At the r²SCAN level, a selenium atom occupying a fluorine lattice site in α-AlF<sub>3</sub> shows a net atomic charge of Se from Bader analysis, defect charge state +5 of 2.52 e, a net atomic charge of Se from Bader analysis, defect charge state +4 of 1.93 e, a net atomic charge of Se from Bader analysis, defect charge state +3 of 1.29 e, a net atomic charge of Se from Bader analysis, defect charge state +1 of -0.08 e, a net atomic charge of Se from Bader analysis, defect charge state 0 of -0.72 e and a net atomic charge of Se from Bader analysis, defect charge state -1 of -1.43 e.